HSE06 on r2SCAN+rVV10 geometries run on coherent, periodic (110) multilayer of perovskite-phase SrTiO3 and SrHfO3, repeating sequence of 3 then 1 cation planes, unstressed cell (remark: not checked against measurements) finished: total energy relative to the perovskite end members (0.75 SrTiO3 + 0.25 SrHfO3) = 64.3 meV per formula unit